Compound	Space group	System	Functional	Remark	Result
amorphous In-Ga-Zn oxide (In:Ga:Zn = 2:3:1)	-	Ga atom (with a share of the trapped electrons; neighbours O at 1.85, 1.90 and 1.93 Å; nearest metal Ga at 2.44 Å; 1.69 Å from the defect) at an O vacancy (charge 0; the missing O was bonded to 1 In and 2 Ga; nearest metals Ga at 1.7 Å, Ga at 1.8 Å, In at 2.6 Å, In at 3.2 Å and Zn at 3.5 Å)	LAK on r2SCAN geometries	such values missed their lab check; a learned potential made the glass	⁷¹Ga quadrupole coupling C_Q (eQV_zz/h) -14.5 MHz; quadrupole asymmetry parameter η 0.77
the gas-phase protolysis TaBr5 + CH3CH(CH3)OH → Ta(CH3CH(CH3)O)Br4 + HBr	-	-	transition-state theory with Eckart tunneling on ωB97M-V//ωB97X-D3(BJ)	this method missed its lab check on rates; overstated, as the saddle lies below the reactants	log10 of the fraction of collisions leading to reaction at 100 °C (high-pressure limit) -3.3; log10 of the fraction of collisions leading to reaction at 200 °C (high-pressure limit) -4.0; log10 of the fraction of collisions leading to reaction at 300 °C (high-pressure limit) -4.3; log10 of the fraction of collisions leading to reaction at 400 °C (high-pressure limit) -4.6
monoclinic ZrO$_{2}$	P2$_{1}$/c	Nb$_{Zr}$–Ge$_{Zr}$ pair, charge -2, spin 1/2, about C1 symmetry, nucleus: O with 1 Ge at 1.98 Å, 1 Nb at 2.00 Å and 1 Zr at 2.05 Å, 2.0 Å from the atom with the most spin	r2SCAN on HSE06 geometries	in a test radical the isotropic part was over 25% off the all-electron value	isotropic ¹⁷O HFCC 1.89 MHz; ¹⁷O dipolar hyperfine coupling T (A∥ = a$_{iso}$ + 2T) -1.14 MHz
amorphous In-Zn mixed oxide with a molar In-to-Zn ratio of 5:1	-	In atom (bonded to 6 O; 3.60 Å from the defect) at interstitial H (charge -1; as H on metal; nearest metals In at 1.8 Å, In at 1.9 Å, In at 2.1 Å, Zn at 3.1 Å and In at 3.4 Å)	r²SCAN	not checked against measurements; a learned potential made the glass; the structure isn't a minimum in HSE06; usually not the lowest form at this charge; without the cell's charged background, about 0.2 eV higher per unit of positive charge; with the core hole its sign may differ	initial-state ΔBE(In 1s) vs. the In mean in the defect-free film -0.60 eV; initial-state In 1s core-level binding energy shift relative to the same atom in the defect-free structure -0.10 eV
zinc-blende BP	F-43m	interstitial Cl, charge +1, no free-carrier scattering	PBEsol (partly with r2SCAN force constants) + T-matrix and Boltzmann transport	the same calculation in r2SCAN missed its lab check on dopants that give free carriers; from a small supercell, whose images affect the defect strongly	threshold defect concentration (10% decrease in lattice thermal conductivity κ$_{lat}$, 300 K) 3.2e+18 cm^-3; threshold defect concentration (50% decrease in lattice thermal conductivity κ$_{lat}$, 300 K) 5.1e+19 cm^-3
solid Zr(C15H28N3)(NMe2)3 (C15H28N3 has SMILES CN(C)C(=NC1CCCCC1)[N-]C1CCCCC1)	-	hypothetical P21/c molecular crystal with 4 formula units in the primitive cell, packing taken from the Ti analog	rev-vdW-DF2	-	mean Zr-N bond length 2.162 Å; closest approach of hydrogen atoms in different molecules 2.14 Å; minimum intermolecular C–H distance 2.82 Å; closest approach of carbon atoms in different molecules 3.58 Å
CoH(PF3) adsorbed on Co/Si-terminated CoSi2(110)	-	-	RPBE//rev-vdW-DF2	the same calculation in rev-vdW-DF2 missed its lab check	E$_{f}$ (vs. Co(s), HF(g), PH$_{3}$(g), H$_{2}$(g)) -2.42 eV
ferroelectric orthorhombic HfO$_{2}$	-	Zr$_{Hf}$–Zr$_{Hf}$ pair, charge -1, spin 1/2, about C1 symmetry, nucleus: Hf with 7 O at 2.05 to 2.21 Å, 3.4 Å from the atom with the most spin	PBEsol on HSE06 geometries	the electron may be partly the host's own	spin-up minus spin-down electron count in the atom's Voronoi cell 0.039 electrons
pristine In$_{0.5}$Ga$_{0.5}$As(110)	-	F atom (in F3S, which has no bond to the surface; bonded to S; F-S 1.57 Å; one of 2 alike) of reacted SF6 (split into F3S (with no bond to the surface), F (on In), F (on As) and F (on Ga)), adsorbed at an areal density of 0.69/nm²	r2SCAN+rVV10	the alloy is an ordered stand-in; other products may be lower	height h above the top non-H atom of the adsorbate-free slab 3.4 Å
cubic Sc$_{2}$O$_{3}$	-	Mg$_{Sc}$–Mg$_{Sc}$ pair, ground-state structure at each charge state q	r²SCAN	not checked against measurements	lowest principal value of the force dipole tensor at defect charge q = 0 (positive when it dilates the crystal) -9.4 eV; second-largest principal component of the elastic dipole tensor for charge state 0 (positive if the defect expands the lattice) -1.2 eV; P$_{1}$ in the 0 charge state (elastic dipole principal values ordered P$_{1}$ ≥ P$_{2}$ ≥ P$_{3}$, positive for dilatation of the crystal) 2.8 eV
bare ruthenium (0001) substrate	-	band of the umbrella of CH3 bonded to N (mixed with the antisymmetric deformation of CH3 bonded to N; 2 modes per cell) at the reacting site before the step NMe2* → MeN=CH2* + H* (earlier: NMe2 is adsorbed alone), slab model with a cell area of 1.0 nm²	r2SCAN+rVV10	such values missed their lab check in r2SCAN+rVV10	harmonic vibrational frequency (intensity-weighted average) 1448 1/cm; harmonic frequency with H replaced by D 1063 1/cm
O-substituted N dangling bond (two Si and one Ga back-bond) near the interface of Si$_{3}$N$_{4}$ grown on the polar faces of Al$_{0.25}$Ga$_{0.75}$N	-	interface 1, a-Si$_{3}$N$_{4}$ on the metal face of Al$_{0.25}$Ga$_{0.75}$N(0001), 1.1 Å into the Si$_{3}$N$_{4}$	HSE	one site in one model; shallow levels aren't counted	thermodynamically stable charge state for all Fermi levels in the Al$_{0.25}$Ga$_{0.75}$N gap 0.00 e